DFT results

revPBE+D3 gives hexagonal VSi2 a total magnetic moment per atom of 0.00 μB/atom.
HSE06+D3 predicts that the barium gadolinium zinc oxide BaGd2ZnO5 (Pnma) (remark: in its own antiferromagnetic order) has a total magnetic moment per atom of 0.00 μB/atom.
PBE+D3 gives orthorhombic GdAlO3 (remark: in its own antiferromagnetic order) a total magnetic moment per atom of 0.00 μB/atom.
LAK gives kagome CsTi3Bi5 a total magnetic moment per atom of 0.00 μB/atom.